DFT results

1. BiCsNa2 (R-3m), neutral Vac_Bi, supercell size: 32 atoms: r2SCAN+rVV10 max. atomic spin moment ms 0.021 μB